Computed values

[r2SCAN-D4//PBE0-D3(BJ)] gas-phase reaction SnH3(NEtMe) → SnH3(NHMe) + C2H4 (remark: not checked against measurements): heat of reaction at 298 K (ΔH, negative if exothermic) = 83.1 kJ mol⁻¹
[r²SCAN] asymmetric 90° grain boundary (0 0 -1)/(2 -1 0) in D022 Al3Ti (remark: not checked against measurements): excess energy of the grain boundary per unit area = 1.41 J/m^2
[PBEsol ΔSCF on r2SCAN+rVV10 geometries] α-cristobalite SiO2(101) with 4.9 Q³ silanols/nm², C atom (in a molecule with no bond to the surface; bonded to 2 H and 2 C; one of 2 alike) of intact adsorbed trimethyl(pyrrolidino)silane, at a coverage of 0.61/nm² (remark: its lab check passed, but had no case like this): C 1s BE (vs. E_vac of the adsorbate-free surface, one-point calibration to experiment) = 290.41 eV
[LDA] monoclinic (P21/c) HfO2 with Te on 3.12% of the cation sites, stress-free, one quasi-random Hf31TeO64 cell (remark: not checked against measurements): calculated energy gap (counting any defect levels) = 3.25 eV
[PBEsol (partly with r2SCAN force constants) + T-matrix and Boltzmann transport] β-Si3N4 (P63/m), C on Si's site, charge -2, C relaxed off the site, no free-carrier scattering, 1e20 defects/cm³, averaged over directions (remark: the same calculation in r2SCAN missed its lab check on dopants that give free carriers; the defect's scattering is probably a little low; this method makes the pure crystal's conductivity far too high; a defect's relative effect may be much too large): loss of lattice thermal conductivity (LTC) at 300 K = 44 %
[LAK on r2SCAN geometries] amorphous In-Ga-Zn oxide (In:Ga:Zn = 3:1:1), O atom (bonded to 2 In and 2 Ga at 2.01 to 2.19 Å), defect-free, quenched sample 1 (remark: such values missed their lab check; a learned potential made the glass): ¹⁷O C_Q = -0.72 MHz
[PBEsol] p(2×2) buckled-dimer reconstruction of clean Si(100), band of the N-C stretch of CH3 bonded to N (mixed with the rock of CH3 bonded to N; N-C stretch of CH2 bonded to C and N; the higher in wavenumber of 2 such; one mode per cell) at the reacting site after the step Hf(NEtMe)4 → Hf(NEtMe)3* + NEtMe*, cell area 1.2 nm² (remark: the product may have lower forms): average bond length for the stretching mode = 1.439 Å
[B2GP-PLYP-D3(BJ)//ωB97X-D3(BJ)] gaseous TaOI2, name: diiodooxotantalum (remark: not checked against measurements; a ground state's spin is unsure; probably a little low, as the bonds to iodine come out too short): first VDE of the corresponding monoanion = 1.95 eV
[a mean-field microkinetic model on optB88-vdW//rev-vdW-DF2 (worse than guessing on published processes)] ABC-type thermal ALD of RhAl on Al/Rh-terminated RhAl(110) (A = [RhCl(PF3)2]2, B = Al(CH3)2Cl, C = H2), doses: 10 Pa for 2 s then 100 Pa for 10 s then 100 Pa for 10 s, with 5 s purges (remark: this model missed its lab check; growth from the precursor alone may be false; self-limited growth, off the film's composition, with solid Rh2P favoured): net growth per cycle (GPC) of Al at 200 °C = 2.4 atoms/nm², net growth per cycle (GPC) of Rh at 200 °C = 15 atoms/nm²
[harmonic transition-state theory on optB88-vdW//rev-vdW-DF2] splitting of chemisorbed CH3N(CH3)CH2CH(CH2)O into adsorbed CH3N(CH3)CH2CHCH2 and an oxygen adatom on Al-terminated θ-CuAl2(001) (remark: the same calculation in rev-vdW-DF2 missed its lab check on barriers; the surface itself rearranges): log10 k_fwd (s⁻¹) at 200 °C = 10.2, log10 k_fwd (s⁻¹) at 300 °C = 10.8, log10 k_fwd (s⁻¹) at 400 °C = 11.2
[HSE06 (partly with r2SCAN force constants) + T-matrix and Boltzmann transport] β-Ga2O3 (C2/m), Ta on Ga's site, octahedral Ga site, charge +2, no free-carrier scattering, 1e20 defects/cm³ (remark: the same calculation in r2SCAN missed its lab check on dopants that give free carriers; the longest shear waves are probably too slow): average phonon-defect scattering rate at 1 THz due to the mass difference only = 0.24 ns⁻¹
[transition-state theory on r2SCAN+rVV10] a-ZrO2, reaction Zr-O + H2 → Zr-H + H-O of one molecule with one Zr-O bond, local geometry of one site selected for a low transition state: Zr–O 2.01 Å, Zr–O–Zr 150°, 7 O nearest neighbours at the attacked Zr, 2 Zr at the leaving O (remark: not checked against measurements; a learned potential made the glass; other bonds change too; may be several orders of magnitude too high; the search is unsure in glasses with a metal; the attacked bond doesn't fully break; no tunnelling or back reaction): intrinsic rate constant at 25 °C with the molecule in place at the bond (log10 of the value in s⁻¹) = 2.5, log10(r/s⁻¹) for the per-bond rate r at 25 °C and an equilibrium gas pressure of 1 bar = -9.1
[DD-PBE0 on HSE06 geometries] 4H-SiC (P63mc), interstitial N, 4H polytype, charge +2, spin 1/2, about Cs symmetry, nucleus: C with 4 Si at 1.84 to 1.90 Å, 3.66 Å from the atom with the most spin, mean of 4 alike: A_iso(¹³C) = 7.73 MHz, ¹³C anisotropic hyperfine parameter b (A∥ = a + 2b) = 2.87 MHz, local spin population from Voronoi analysis = 0.025 electrons
[DD-RSH-CAM] CuAu-ordered Ga0.5Al0.5As (P-4m2, tetragonal), Ag substitutional on Ga, ordered alloy: nearest-neighbor Ag-As distance (charge state +1) = 2.58 Å, off-center displacement of Ag (charge state +1) = 0.04 Å, nearest-neighbor Ag-As distance (charge state 0) = 2.53 Å, off-center displacement of Ag (charge state 0) = 0.02 Å, nearest-neighbor Ag-As distance (charge state -1) = 2.54 Å, off-center displacement of Ag (charge state -1) = 0.00 Å
[ωB97M-V//ωB97X-D3(BJ)] separation of the isolated, weakly bound cluster anion CH2FCHF⁻ into C2H3F and F⁻, parent molecule: 1,2-difluoroethyl radical (remark: not checked against measurements): energy of dissociation at 0 K = 0.74 eV
[r2SCAN + T-matrix and Boltzmann transport] GaInZnO4 (R3m, rhombohedral), Si substitutional on Zn, modeled as ordered, net charge +2 per defect, ignoring phonon scattering by free carriers, mean over all directions (remark: this method missed its lab check on dopants that give free carriers; the defect's scattering is probably a little low; the real, disordered material conducts heat much less well): k_L (300 K, defect conc. 1e17 cm⁻³) = 24.7 W m-1 K-1, phonon heat conductivity for 1 × 10¹⁸ defects per cubic centimetre at 300 K = 24.6 W m-1 K-1, κ_L at 300 K with 1 × 10¹⁹ defects/cm³ = 23.2 W m-1 K-1, lattice thermal conductivity κ_L (300 K, 1e20 defects/cm³) = 17.9 W m-1 K-1, lattice thermal conductivity κ_L (300 K, 1e21 defects/cm³) = 9.82 W m-1 K-1
[r2SCAN + SOC + Boltzmann transport with a constant mean free path] InTi2C MAX phase, r2SCAN lattice parameters and atomic positions (remark: the same calculation in r2SCAN missed its lab check; the mean Hall coefficient's sign depends on the scattering that is assumed; so anisotropic that a polycrystal's value can lie far from the mean): ordinary low-field Hall coefficient R_H for B ∥ a at 295 K (negative for electrons) = -1.69 ×10⁻¹⁰ m³/C, ordinary weak-field Hall coefficient at 295 K with the field along the c axis (negative for electron-like carriers) = 3.30 ×10⁻¹⁰ m³/C, ordinary ⟨R_H⟩ (295 K, B → 0, orientation average) = -0.025 ×10⁻¹⁰ m³/C
[harmonic transition-state theory on rev-vdW-DF2] reaction Ru(acac)2* + H* → Ru(acac)* + Hacac* on Ru/Si-terminated CsCl-type RuSi(110), Hacac: acetylacetone (enol), acac: acetylacetonate (remark: this method missed its lab check on barriers; the surface itself rearranges; the barrier may be too low, as DFT didn't follow the whole path; DFT didn't follow the whole path): base-10 logarithm of the per-site forward rate constant in s⁻¹ at 200 °C and unit coverages = 0.3, base-10 logarithm of the per-site forward rate constant in s⁻¹ at 300 °C and unit coverages = 2.7, base-10 logarithm of the per-site forward rate constant in s⁻¹ at 400 °C and unit coverages = 4.3, lg(k_rev/s⁻¹) at 300 °C, site-normalised, unit coverages = 8.2
[ωB97M-V//r2SCAN+rVV10] LiF(100), reaction Li* + F* + HCl(g) → Li vacancy + LiCl(g) + HF(g) at a top Li atom (originally bonded to 5 F), 1.18 nm² cell (remark: r2SCAN+rVV10 missed its lab check on which materials etch): overall energy of reaction per atom etched = 3.69 eV
[r2SCAN+rVV10 on rescaled rev-vdW-DF2 geometries] I in place of one W atom in the top plane of the W(110) surface, I relaxes off the site (remark: the same calculation in rev-vdW-DF2 missed its lab check on pure metals): formation energy of substitutional I on the W site relative to HI(g) − 1/2 H2(g) and W(s) = -1.26 eV, ΔE_seg (this site minus the equivalent site at 4.4 Å depth) = -6.46 eV
[r2SCAN with semicore states] amorphous indium gallium zinc oxide with an atomic ratio of In:Ga:Zn = 1:1:4, O atom (bonded to 1 Ga and 3 Zn at 1.85 to 2.02 Å), defect-free, melt-quenched sample 1 (remark: such values missed their lab check; a learned potential made the glass): ¹⁷O C_Q = 2.89 MHz
[HSE06 on r2SCAN geometries] amorphous ternary oxide containing indium and gallium in a mole ratio of 1 to 1, O atom (bonded to 1 In and 3 Ga at 1.88 to 2.33 Å), defect-free, melt-quenched sample 4 (remark: such values missed their lab check; a learned potential made the glass; the sign means little, as η is near 1): ¹⁷O C_Q = 3.28 MHz
[r2SCAN+rVV10//rev-vdW-DF2] reaction Mo((CH3)3CN)2(N(CH3)2)2* + H* → Mo((CH3)3CN)2(N(CH3)2)* + HN(CH3)2* on Si-terminated Mo3Si(110) (remark: this method puts whole depositions too far uphill): Δ_rE for separately adsorbed species = -1.08 eV
[r2SCAN+rVV10] BN (10-10) surface (P63/mmc, hexagonal), layered hexagonal structure, 17.3 Å slab, relaxed in the 1×1 cell, cut between atomic planes 1.44 Å apart, with B and N outermost on both sides, for the B atom 0.17 Å below the outermost atom: outward relaxation relative to the bulk-terminated position = -0.46 Å, displacement parallel to the surface from the ideal bulk site = 0.92 Å, partial charge from Bader analysis = 2.27 e, nearest B–N separation = 1.452 Å
[r2SCAN on HSE06 geometries] m-HfO2, complex formed by a Si substitutional on Hf and N in an interstitial position, charge 0, spin 1/2, about C1 symmetry, nucleus: Hf with 6 O at 2.03 to 2.21 Å and 1 N at 2.32 Å, 2.32 Å from the atom with the most spin (remark: this charge is never the stable one): local spin population from Voronoi analysis = -0.002 electrons
[RPBE//rev-vdW-DF2] dissociation step *CH3C(CH)NC → *CH3CCH + *CN on the (111) facet of NiSi terminated by both Ni and Si (remark: not checked against measurements; the surface itself rearranges): Δ_rE for separately adsorbed species = -0.88 eV
[transition-state theory on optB88-vdW//r2SCAN+rVV10] amorphous Al2O3 with 7.2 OH per nm², HfCl4 adsorbed on a full inhibitor layer of acetic acid (bound by AcOH + OH* → C2H3O2* + H2O; 5.4 per nm²), less one molecule per cell,, 1.11 nm² cell, gas at 10 Pa (remark: not checked against measurements; one patch of a glass that a learned potential made; the reference layer relaxed to a lower form; the slab has a lower form; with estimated vibrations): lg θ_eq for molecular adsorption at 250 °C, with no reactions considered = 0.0
[r2SCAN on r2SCAN+rVV10 geometries] a-HfSiO4, one H2 molecule, at the minimum-energy site of one simulation cell, centre 2.56 Å from the closest atom of the guest-free glass, closest contact H···O = 2.45 Å (remark: not checked against measurements; a learned potential made the glass): incorporation energy relative to the isolated gas species (negative if bound) = -0.17 eV
[rev-vdW-DF2] F adlayer on the mixed Al/Ni-terminated NiAl(110) surface, surface cell area 0.94 nm² (remark: not checked against measurements; the surface itself rearranges; at best metastable in rev-vdW-DF2; may be far too high, as forms that rebuild the surface were set aside): average formation energy per adsorbed species at 16.0 per square nanometre, relative to F2 in the gas phase = -3.80 eV
[RPBE] Si in place of Al at the Al3Sc(111) / TaN(0001) (WC-type, Ta-terminated) coincidence interface, solute coverage 1 atom per 0.87 nm², 1:4 coincidence cell, 0° rotation, TaN strained -1.6% and -1.6% (remark: the same calculation in r2SCAN missed its lab check; an idealized interface, with no sites tried inside the TaN; the conductor would break within itself first): effect of solute on work of separation, per solute atom, Rice-Wang (positive = cohesion-enhancing, negative = embrittling), TaN-side fracture surface carrying the solute = 0.30 eV
[scalar-relativistic r2SCAN] an isolated pair of neutral Se and Re atoms, lowest electronic state found, positive if the Re end is positive: μ at 0.35 Å separation = 0.32 D, μ at 0.4 Å separation = -0.86 D, μ at 0.45 Å separation = -0.86 D, μ at 0.5 Å separation = -3.59 D, μ at 0.6 Å separation = -3.85 D, μ at 0.7 Å separation = -3.31 D
[BEEF-vdW on rescaled rev-vdW-DF2 geometries] Si-terminated ZrSi2(021) surface with one Si atom at 5.3 Å depth replaced by N, axes c < a < b (remark: the same calculation in rev-vdW-DF2 missed its lab check on pure metals): reaction energy of N-for-Si substitution by NH3 gas, with 3/2 H2(g) and solid Si as by-products = 3.03 eV